Task: estimate the r2SCAN meta-GGA result for Au substituting for Ta in amorphous Ta50N32O18 (arithmetic mean over sites) (remark: not checked against measurements; a learned potential made the glass; only 1 site gave a value; sites were chosen for an easy hop of the host's atom).
Answer: activation energy of the vacancy hop relative to Ta's own (barrier difference less binding) 0.17 eV